At the PBEsol level, B3 aluminum monophosphide ((001) plane strained biaxially by -1%) shows an average volume per atom of 20 Å³/atom.